DFT results

[Boltzmann equation in PET-MAD, on a structure that the potential relaxed and DFT didn't] LiSe2Ta in R3m, No. 160, temperature: 300: wave-like tunneling fraction of κL at room temperature from the Boltzmann transport equation with a machine learning potential = 1.56 %, four-phonon scattering fraction for heat-carrying phonons at room temperature (BTE, MLIP) = 14.6 %, phonon mean free path at 50% cumulative lattice thermal conductivity at room temperature (BTE, machine-learning potential) = 22.8 nm, κph(300 K) along a from Boltzmann transport with a machine-learned force field = 6.99 W/(m K), MLIP-BTE κl ∥ b at room temperature = 6.99 W/(m K), lattice thermal conductivity κL in the c direction at room temperature from the phonon BTE with a machine learning interatomic potential = 2.17 W/(m K)
[Boltzmann equation in PET-MAD, on a structure that the potential relaxed and DFT didn't] KLaO4Pt2 in P4/mmm, No. 123, temperature: 300: wave-like tunneling fraction of κL at room temperature from the Boltzmann transport equation with a machine learning potential = 4.02 %, four-phonon scattering fraction for heat-carrying phonons at room temperature (BTE, MLIP) = 10.4 %, phonon mean free path at 50% cumulative lattice thermal conductivity at room temperature (BTE, machine-learning potential) = 15.8 nm, κph(300 K) along a from Boltzmann transport with a machine-learned force field = 9.29 W/(m K), MLIP-BTE κl ∥ b at room temperature = 9.29 W/(m K), lattice thermal conductivity κL in the c direction at room temperature from the phonon BTE with a machine learning interatomic potential = 0.86 W/(m K)